Simulation summary

At the ωB97M-V/C-PCM//B3LYP-D4 level, hydrolysis of the Si–O bond in the SiO₂ cluster model Si(OH)₃-OSi(OH)F₂ by H2O in aqueous solution (3 additional explicit water molecules, pure water, associative mechanism) (remark: this method missed its lab check; in ωB97M-V/SMD it lies below a neighboring minimum, so is no barrier from that side) shows a Gibbs energy of the first transition state relative to the separated reactants (Si-O forms and 2 H transfers, 25 °C) of 76.1 kJ/mol and a Gibbs energy of the second transition state relative to the separated reactants (Si-O breaks and H transfer, 25 °C) of 73.2 kJ/mol. At the rev-vdW-DF2//r²SCAN+rVV10 level, tricarbonyl(trimethylenemethane)ruthenium adsorbed on a full inhibitor layer of acetylacetone (enol) (bound by Hacac → C5H7O2* + ½ H2; 3.4 per nm²) on bare (100) face of TiN (cell footprint 1.78 nm²) (remark: not checked against measurements; its electronic state is in doubt) shows a molecular adsorption energy (negative if bound) of -0.38 eV. At the rev-vdW-DF2 level, the loss of one H atom from adsorbed CH₄ to the Ru(101̄1) surface, leaving CH₃* and H* (remark: this method missed its lab check) shows an activation barrier from the adsorbed reactant of 0.56 eV and an energy of the transition state relative to the gas-phase reactant of 0.38 eV. According to ωB97M-V//r²SCAN+rVV10, the reaction O-[C5H13O2Si]* + HfCp(NMe2)3 → O-Hf(C5H5)(NMe2)2* + [C5H13O2Si]NMe2 (HfCp(NMe2)3 = (cyclopentadienyl)tris(dimethylamido)hafnium) at a full inhibitor layer of trimethoxy(propyl)silane (bound by Si(nPr)(OMe)3 + H* → SiC5H13O2* + CH4O; 2.8 per nm²), less one molecule per cell, on amorphous SiO₂ surface bearing 4.1 OH groups per nm² (cell footprint 1.45 nm²) (remark: not checked against measurements; one patch of a glass that a learned potential made; the slab has a lower form) has a reaction energy (from the separated reactants to the adsorbed products) of 0.35 eV. According to r2SCAN meta-GGA, the recoil ejection of Ge from the surface of bare Ge(100)-p(2×2) surface with asymmetric dimers (kick 25° from the outward normal at a random open azimuth to the Ge atom, which has 3 Ge-Ge bonds to the surface and is outermost, 1.28 nm² cell at 0 K) (remark: this method missed its lab check on differences between elements' cohesive energies) has a frozen-atom removal energy (to take neutral Ge far away with every atom frozen) of 5.15 eV. According to HSE06-D3(BJ)//r²SCAN+rVV10, the reaction RuO4 → RuO4* (in which the surface's Si-N bond parts) at a full inhibitor layer of acetylacetone (enol) (bound by Hacac + NH2* → C5H7O2* + NH3; 3.4 per nm²) on NH₂/NH-terminated amorphous Si₃N₄ (4.3 NH₂/nm², 4.3 NH/nm²) (cell footprint 1.16 nm²) (remark: not checked against measurements; from a constrained structure, not a true saddle; its edge-sharing tetrahedra may be unusually reactive; one patch of a glass that a learned potential made; the slab has a lower form) has a transition-state energy (relative to the separated reactants) of 1.97 eV, an activation barrier (from the adsorbed state) of 2.38 eV and a shift of the transition-state energy by the inhibitor (inhibited less uninhibited surface, each at its best site) of 1.42 eV. According to r2SCAN meta-GGA, Ni3Sn [P63/mmc] (remark: not checked against measurements) has a share of the projected density of states at the Fermi level (Ni s orbitals) of 4 %, a share of the projected density of states at the Fermi level (Ni p orbitals) of 3 %, a share of the projected density of states at the Fermi level (Ni d orbitals) of 80 %, a share of the projected density of states at the Fermi level (Sn s orbitals) of 2 % and a share of the projected density of states at the Fermi level (Sn p orbitals) of 11 %. According to RPBE//r²SCAN+rVV10, the reaction AsH3(g) → AsH2* + H* (dissociative adsorption; AsH2 goes to the Si atom and H to the Sn atom) at the two atoms of one dimer (bare Si and bare Sn) on bare silicon (001) wafer surface, 2×1 reconstructed (cell cross-section 2.36 nm² parallel to the surface) (remark: not checked against measurements) has an adsorption energy before reaction (negative if bound) of -0.51 eV and a reaction energy (from the separated reactants to the product) of -1.00 eV. According to r2SCAN meta-GGA, an O atom (bonded to 4 Zn; 3.33 Å from the defect) at an O vacancy holding one H (charge -1; as H on metal; the missing O was bonded to 1 Ga and 2 Zn; nearest metals Zn at 1.6 Å, Zn at 1.9 Å, Ga at 2.0 Å, Zn at 2.9 Å and Ga at 3.3 Å) in amorphous In-Ga-Zn oxide (In:Ga:Zn = 1:1:2) (remark: such values missed their lab check; a learned potential made the glass; it may ionize in a larger cell; metals trap two of the electrons, and in HSE06 such forms are almost never as stable as charge +1) has a quadrupole coupling C_Q of ¹⁷O of 1.13 MHz and a field-gradient asymmetry η of 0.35. At the HSE06-D3(BJ)//r²SCAN+rVV10 level, the etch step (*Si)2SiF2 → the surface without it + SiF2(g) (SiF2 leaving; once the site has reacted with 1 F2) on mono-F-terminated Si(111), one F per top-layer Si (simulation cell with a 1.15 nm² cross-section parallel to the surface) (remark: r2SCAN+rVV10 missed its lab check on desorption; an adsorbed atom starts beneath the surface; other bonds change too) shows a reaction energy (to the separated products) of 2.66 eV and a desorption energy of the gaseous product of 0.34 eV. According to r²SCAN with HSE06 band edges, Er on Si's site in zinc-blende GeSi [F-43m] (with chemical potentials relative to the elements of 0 eV for Er and 0 eV for Si) (remark: not converged with the cell's size; the guest's 4f shell is frozen; not checked against measurements) has a formation energy with Fermi level at valence band top (charge +1) of 1.57 eV and a formation energy with Fermi level at valence band top (charge 0) of 1.84 eV. According to rev-vdW-DF2, bond cleavage in SiH₂Cl₂* giving SiH₂Cl* + Cl* on Si-terminated C54-TiSi₂(111) after preadsorption of 8.8 Br atoms nm⁻² (1.36 nm² of surface per periodic cell) (remark: this method missed its lab check on clean surfaces' barriers; the layer has a lower arrangement that the search missed; the surface itself rearranges; counts from the reactant's rearranged layer; the top may be too high, as its layer is in a higher form than the reactant's; the search may have missed a lower arrangement of the layer; may include a further rebuilding of the surface; the layer is metastable; only an estimate, as no saddle converged; it binds differently on the clean surface; the clean surface's value is doubtful) has an energy of the transition state less that on the clean surface, both relative to the gas of 2.88 eV. According to HSE06 on r²SCAN geometries, a Ga atom (with a share of the trapped electrons; neighbours O at 1.90, 1.91 and 2.06 Å; nearest metal Zn at 2.50 Å; 1.68 Å from the defect) at an O vacancy (charge 0; the missing O was bonded to 2 Ga and 1 Zn; nearest metals Zn at 1.4 Å, Ga at 1.7 Å, Ga at 2.8 Å, Ga at 3.6 Å and In at 3.7 Å) in low-density non-crystalline InGaZnO₄ (mass density 5.24 g/cm³) (remark: such values missed their lab check; a learned potential made the glass) has a quadrupole coupling C_Q of ⁷¹Ga of -32.4 MHz and a field-gradient asymmetry η of 0.58. At the DFT-LDA level, monoclinic (P21/c) ZrO2 with Nb on 6.25% of the cation sites and N on 3.12% of the anion sites (stress-free, one quasi-random Zr30Nb2O62N2 cell) (remark: not checked against measurements) shows a shortest edge of the pseudocubic cell of 5.078 Å, a middle edge of the pseudocubic cell of 5.167 Å and a longest edge of the pseudocubic cell of 5.245 Å. According to r²SCAN+rVV10, a ferroelectric o-phase (Pca21) Hf₀.₅Zr₀.₅O₂ (001) layer between two grounded Ti-terminated TiN (111) contacts (8 cation planes thick, ordered alloy, at -2% biaxial strain, rock-salt TiN strained to fit the film, abrupt single-domain model, polarization counted from cubic fluorite) (remark: not checked against measurements) has a lower principal strain of the electrode to fit the film (positive if tensile) of -0.8 % and a higher principal strain of the electrode to fit the film (positive if tensile) of -0.6 %. According to DD-RSH-CAM, P on Ti's site in tetragonal BaTiO3 [P4mm] (remark: the perfect host is probably unstable at 0 K; this method missed its lab check) has a transition level above valence band (+1/0) of 3.92 eV and a transition level below conduction band (+1/0) of 0.44 eV. According to scalar-relativistic PBE0, the Cd + Ta system (two neutral atoms in free space) (lowest electronic state found, relative to the separated-atom limit) (remark: not checked against measurements; lacks spin-orbit coupling, which matters here) has an interaction energy (1.1 Å apart) of 163.7 eV, an interaction energy (1.2 Å apart) of 106.3 eV, an interaction energy (1.3 Å apart) of 69.97 eV, an interaction energy (1.4 Å apart) of 46.53 eV, an interaction energy (1.5 Å apart) of 31.21 eV and an interaction energy (1.6 Å apart) of 21.08 eV. At the HSE06-D3(BJ)//r²SCAN+rVV10 level, the reaction [C2H5O]* + HfCl4 → Cl* + [C2H5O]HfCl3 at a full inhibitor layer of ethanol (bound by EtOH + OH* → C2H5O* + H2O; 5.9 per nm²), less one molecule per cell, on amorphous HfO2 with 6.7 OH per nm² (1.19 nm² cell) (remark: not checked against measurements; in the adsorbed product the ligand only bridges to the surface; one patch of a glass that a learned potential made) shows a reaction energy (from the separated reactants to the adsorbed products) of -1.79 eV. According to r2SCAN meta-GGA, Pd2Si [P-62m] (remark: not checked against measurements) has a bulk ballistic conductance per area at 300 K (along [1-100]) of 0.351 ×10¹⁵ S/m². At the ωB97M(2)//PBE0-D3(BJ) level, the gas-phase reaction Cu(allyl)2 → Cu(allyl) + allyl (remark: not checked against measurements) shows a bond dissociation enthalpy at 298 K of 169.5 kJ/mol. According to r²SCAN-D4//ωB97X-D3(BJ), gaseous BClBr2 (name: dibromochloroborane) (remark: not checked against measurements) has a vertical electron affinity of 0.28 eV, an adiabatic electron affinity of 0.92 eV and an anion vertical detachment energy of 1.98 eV. According to GGA-PBEsol, a 3-atom Al cluster on single-layer hexagonal BN (without surface reaction) (remark: the same calculation in r2SCAN+rVV10 missed its lab check) has an energy of the heaped or upright form less the flat-lying form of -0.13 eV. According to DFT-LDA, zinc blende Al0.75Sc0.25N with Lu on 8.33% of the cation sites (stress-free, one quasi-random Al32Sc12Lu4N48 cell) (remark: not checked against measurements) has an energy relative to the wurtzite phase of 115.4 meV per formula unit. At the ωB97M-V//ωB97X-D3(BJ) level, gaseous Mn(allyl) (name: (allyl)manganese) shows a Mn 4s share of the orbital emptied by vertical ionization of 81 %, a C 2p share of the orbital emptied by vertical ionization of 8 %, a share of the orbital emptied by vertical ionization that lies outside the free atoms' occupied shells of 7 % and a root-mean-square radius of the orbital emptied by vertical ionization of 1.9 Å.